Simulation summary

ordered Si$_{0.5}$Ge$_{0.5}$ in Pmma, No. 51 by PET-OMAD-S (machine-learned potential) -> wavenumber of the lowest-lying optical phonon at the Brillouin zone centre (negative if imaginary) 93.84 cm^-1
Sn3Si7 in R3m by LDA -> wavenumber of the lowest-lying optical phonon at the Brillouin zone centre (negative if imaginary) 46.85 cm^-1
silicon diselenide in P3$_1$21, No. 152, (0001)-plane biaxial strain: -0.5% by PET-OMat-S+D3(BJ) (machine-learned potential) -> wavenumber of the lowest-lying optical phonon at the Brillouin zone centre (negative if imaginary) 35.08 cm^-1
HfN$_2$W in P$\bar{6}$m2, No. 187 by LDA -> wavenumber of the lowest-lying optical phonon at the Brillouin zone centre (negative if imaginary) 138.1 cm^-1
cubic cesium hexafluoroaluminate, uniaxially strained by +0.5% along [110] by r2SCAN -> wavenumber of the lowest-lying optical phonon at the Brillouin zone centre (negative if imaginary) -36.08 cm^-1, relative permittivity ε$_r$ (electronic contribution, averaged over directions) 2.207, n$_{avg}$ (long-wavelength limit, mean over directions) 1.486
ZnCdTe2 in P-4m2 by r2SCAN -> wavenumber of the lowest-lying optical phonon at the Brillouin zone centre (negative if imaginary) 45.74 cm^-1
scandium aluminate in R3c, No. 161, P = 2 GPa by PBEsol -> wavenumber of the lowest-lying optical phonon at the Brillouin zone centre (negative if imaginary) 239.0 cm^-1
Al$_6$TaTi in C2/m, No. 12 by PET-MAD-S 1.6 (machine-learned potential) -> wavenumber of the lowest-lying optical phonon at the Brillouin zone centre (negative if imaginary) 158.3 cm^-1